Q: What does RPBE ΔSCF on r2SCAN+rVV10 geometries give for a B atom (bonded to 3 O) of gaseous triisopropoxyborane (B(OiPr)3) (isolated molecule)?
A: The vacuum-referenced B 1s core-level binding energy calibrated against one experimental peak is 197.41 eV and the ΔEB(B 1s) relative to B bound to 3 Cl in BCl3(g) is -2.57 eV.

Q: What does r2SCAN+rVV10 give for a single adatom of Os on a one-layer-thick MoS2 sheet?
A: The shortest distance to an S atom at the transition state of the lowest-barrier hop is 2.26 angstrom, the height h at the TS of the most favorable hop, above the top atom of the clean surface is 1.49 angstrom, the net atomic charge from Bader analysis at the saddle of the easiest hop is 0.36 e and the unsigned Hirshfeld spin moment of the adatom in the transition state for the easiest hop is 1.21 μB.